tetragonal CdZn4S4Se (I-4m2, No. 119), bromine dopant on a selenium site, on 1 of 5 sublattice sites
functional: PET-MAD-S 1.6 (machine-learned potential)
ΔE_sub: 0.30 eV

YSc4GaN6 (P2/m), O substituting for N (site 4 of 4), 1 in 12
functional: SevenNet-l3i5+D3(BJ) (machine-learned potential)
ΔE_sub: -2.95 eV

hexagonal Ta3CN2 (P-6m2, No. 187), oxygen dopant on a nitrogen site (site 1 of 2), on 1 of 16 sublattice sites
functional: MACE-MPA-0 (machine-learned potential)
ΔE_sub: -0.58 eV

tetragonal Ge4SiC (I-4m2, No. 119), gallium dopant on a germanium site (next to 2 C and 2 Ge), on 1 of 20 sublattice sites
functional: DFT (LDA)
ΔE_sub: -0.25 eV

Ir2NiGa (Fm-3m), Mn substituting for Ir, 1 in 16
functional: MACE-MPA-0 (machine-learned potential)
ΔE_sub: -0.30 eV

monoclinic In3GaS4 (P2/m, No. 10), selenium dopant on a sulfur site (site 1 of 4), on 1 of 16 sublattice sites
functional: r2SCAN+SOC
remark: doubtful: it includes the strain energy of another functional's geometry
ΔE_sub: 0.20 eV

tetragonal TaMo2 (I4/mmm, No. 139), iron dopant on a molybdenum site, on 1 of 18 sublattice sites
functional: DFT-r2SCAN
ΔE_sub: 1.17 eV

tetragonal CaMgSn6 (P4/mmm, No. 123), yttrium dopant on a calcium site, on 1 of 4 sublattice sites
functional: BEEF-vdW
remark: doubtful: it includes the strain energy of another functional's geometry
ΔE_sub: -0.18 eV

triclinic SrP4 (P-1, No. 2), calcium dopant on a strontium site, on 1 of 6 sublattice sites
functional: DFT-HSE06
ΔE_sub: -0.03 eV

NiCuIn3 (P3m1), Ge substituting for In (next to 3 Cu, 6 In and 2 Ni), 1 in 18
functional: DFT-r2SCAN
ΔE_sub: 0.63 eV

Pd2In3 (P-3m1), Ca substituting for In (11-fold site), 1 in 18
functional: r2SCAN+SOC
remark: doubtful: it includes the strain energy of another functional's geometry
ΔE_sub: -0.28 eV

Cu2HgSnTe4 (I-42m), In substituting for Cu, 1 in 8
functional: BLYP
remark: doubtful: it includes the strain energy of another functional's geometry
ΔE_sub: -0.42 eV